Simulation summary

compound	system	functional	remark	oxygen-17 quadrupolar coupling C_Q [MHz]	EFG asymmetry parameter η
a-InGaZnO$_4$ (cooling rate 3 K/ps)	O atom (bonded to 1 In and 2 Ga; 3.21 Å from the defect) at interstitial H (charge -1; as H on metal; nearest metals In at 1.9 Å, Zn at 1.9 Å, Zn at 2.5 Å, In at 3.2 Å and In at 3.3 Å)	r²SCAN	such values missed their lab check; a learned potential made the glass; usually not the lowest form at this charge; includes a lasting rearrangement of the glass	2.16	0.10